Simulation summary

TaVCSi (space group R3m); PET-OMat-S (machine-learned potential); energy of formation -0.41 eV per atom